1. Au3 Bi1 In4 Sn1 (#156): HISS average DOS within approximately ±0.4 eV of the Fermi level 0.293 states/eV per atom
2. WPt2 (Immm): r²SCAN+rVV10 average DOS within approximately ±0.4 eV of the Fermi level 0.487 states/eV per atom
3. Cu2 Mg1 Zn4 (#139): HSEsol average DOS within approximately ±0.4 eV of the Fermi level 0.256 states/eV per atom
4. D019 MoCo3 (P63/mmc), Fe substituting for Mo, 1 in 6: DFT-PBEsol average DOS within approximately ±0.4 eV of the Fermi level 1.039 states/eV per atom, spin polarization near E_F 6.75 %, net μ_spin per cell 10.27 Bohr magnetons, maximum atom-resolved spin moment 2.591 Bohr magnetons